r²SCAN run on Ni3CoV4Si4 [No. 25], under 8 GPa finished: longest distance from V to its first shell of neighbours = 2.948 Å, change in volume = -3.878 %